DFT results

elemental silicon, chlorine interstitial complexed with a substitutional selenium dopant, N↑ − N↓ equivalent to 0 μB at q = +1 and 1 μB at q = 0
functional: HSE06 hybrid DFT
remark: it has rearranged away from the named sites; depends on the cell's size
charge-state transition level (+/0) referenced to the VBM: 1.08 eV
charge-state transition level (+/0) under the CBM: 0.06 eV

4H-SiC (space group P63mc), Al on Si's site next to a vacancy of Si, on the hexagonal site of Si and the quasi-cubic site of Si, net spin 2 μB at charge -1 and 3 μB at charge -2
functional: HSE06 hybrid DFT
remark: the same atoms are lower as another defect; the spin is unsure; may be a broken-symmetry spin state; the pair isn't bound at some charges
charge-state transition level (-/2-) referenced to the VBM: 1.70 eV
charge-state transition level (-/2-) under the CBM: 1.44 eV

Al$_7$BN$_8$ (space group Cm, no. 8), chromium interstitial, ordered alloy
functional: HSE06 hybrid DFT
remark: a lower state may be missing; less sure for a partly filled d or f shell; the host's gap may be too narrow; this method missed its lab check
charge-state transition level (-/3-) referenced to the VBM: 4.22 eV
charge-state transition level (-/3-) under the CBM: 0.83 eV

zinc-blende GaAs (space group F-43m), Se on As's site next to a vacancy of As, net spin 0 μB at charge +2 and 1 μB at charge +1
functional: DD-r²SCAN
remark: one charge is never the lowest (negative U); the pair isn't bound at some charges
charge-state transition level (2+/+) referenced to the VBM: 0.54 eV
charge-state transition level (2+/+) under the CBM: 0.81 eV

ordered Ga$_{0.5}$Al$_{0.5}$Sb (space group P-4m2, no. 115), iron substituting for gallium, ordered alloy
functional: r²SCAN+rVV10 with HSE06 band edges
remark: spin-orbit coupling matters here, and is left out; less sure for a partly filled d or f shell; this method missed its lab check
charge-state transition level (0/-) referenced to the VBM: 0.52 eV
charge-state transition level (0/-) under the CBM: 0.57 eV

rutile germanium(IV) oxide, gallium substituting for germanium complexed with gallium substituting for germanium, lowest formation energy configuration for each q
functional: DD-r²SCAN
remark: not checked against measurements
charge-state transition level (0/-) referenced to the VBM: 0.93 eV
dε(0/-1)/dP, referenced to the VBM: -5 meV/GPa
pressure derivative of the (0/-1) level depth below the conduction-band minimum: 58 meV/GPa

Sc adatom on free-standing monolayer 2H-MoSe$_2$
functional: r²SCAN+rVV10
remark: such values missed their lab check
charge-state transition level (2+/+) referenced to the VBM: 0.06 eV
charge-state transition level (2+/+) under the CBM: 1.51 eV
(+2/+1) charge transition level relative to the vacuum level: -5.52 eV

anatase titanium(IV) oxide, cobalt substituting for titanium, N↑ − N↓ equivalent to 2 μB at q = +1 and 1 μB at q = 0
functional: HSE06 hybrid DFT
remark: the same atoms are lower as another defect; the host itself traps this carrier about as well
charge-state transition level (+/0) referenced to the VBM: 0.86 eV
charge-state transition level (+/0) under the CBM: 2.81 eV

PbZrO3 (space group Pbam), Re on Pb's site, on the 4h site with 8 O neighbours at a mean 2.73 Å
functional: HSE06 hybrid DFT
remark: spin-orbit coupling matters here, and is left out; less sure for a partly filled d or f shell; the host's gap is unsure
charge-state transition level (4+/3+) referenced to the VBM: 1.88 eV
charge-state transition level (4+/3+) under the CBM: 2.04 eV
charge-state transition level (3+/2+) referenced to the VBM: 2.13 eV
charge-state transition level (3+/2+) under the CBM: 1.80 eV
charge-state transition level (2+/0) referenced to the VBM: 2.41 eV
charge-state transition level (2+/0) under the CBM: 1.51 eV

gallium monophosphide, silicon substituting for gallium complexed with silicon substituting for gallium, lowest formation energy configuration for each q
functional: DD-r²SCAN
remark: not checked against measurements
charge-state transition level (+/0) referenced to the VBM: 2.06 eV
dε(+1/0)/dP, referenced to the VBM: 4 meV/GPa
pressure derivative of the (+1/0) level depth below the conduction-band minimum: -22 meV/GPa

bixbyite In2O3 (space group Ia-3), Mo on In's site next to a vacancy of In, on the In site with 6 O neighbours at a mean 2.19 Å and the In site with 6 O neighbours at a mean 2.19 Å, net spin 0 μB at charge +2 and 1 μB at charge +1, in a metastable form at charge +1
functional: HISS
remark: one charge is never the lowest (negative U); this method missed its lab check
charge-state transition level (2+/+) referenced to the VBM: 2.22 eV
charge-state transition level (2+/+) under the CBM: 1.32 eV

Al4Sb3As (space group P-43m), Au on Al's site, an ordered alloy
functional: HSE06 hybrid DFT
remark: spin-orbit coupling matters here, and is left out; less sure for a partly filled d or f shell
charge-state transition level (0/-) referenced to the VBM: 0.43 eV
charge-state transition level (0/-) under the CBM: 0.99 eV
charge-state transition level (-/2-) referenced to the VBM: 0.89 eV
charge-state transition level (-/2-) under the CBM: 0.53 eV

cubic scandium sesquioxide (space group Ia-3, no. 206), vacant scandium site, Sc site with 6 O ligands, mean bond length 2.12 Å, net spin moment 0 μB when the charge is -1 and 1 μB when it is -2, metastable geometry at charge -2
functional: HSE06 hybrid DFT
remark: one charge is never the lowest (negative U)
charge-state transition level (-/2-) referenced to the VBM: 2.02 eV
charge-state transition level (-/2-) under the CBM: 3.69 eV

silicon carbodiimide nitride (space group Aea2, no. 41), manganese substituting for silicon
functional: DD-RSH-CAM
remark: less sure for a partly filled d or f shell; a charge may not be stable; the carriers may be the host's own; this method missed its lab check
charge-state transition level (3+/2+) referenced to the VBM: 0.23 eV
charge-state transition level (3+/2+) under the CBM: 7.22 eV

BiSbTe3 (space group P2/m), vanadium (V, which isn't a vacancy) on Sb's site, an ordered alloy
functional: r²SCAN+rVV10 with HSE06 band edges
remark: an unsure finite-size correction; spin-orbit coupling matters here, and is left out; less sure for a partly filled d or f shell; this method missed its lab check
charge-state transition level (0/-) referenced to the VBM: 0.09 eV
charge-state transition level (0/-) under the CBM: 0.52 eV

C (space group Fd-3m), B on C's site next to S on C's site, in its lowest form at each charge
functional: DD-r²SCAN
charge-state transition level (0/-) referenced to the VBM: 5.04 eV
dε(0/-1)/dP, referenced to the VBM: 5 meV/GPa
pressure derivative of the (0/-1) level depth below the conduction-band minimum: 0 meV/GPa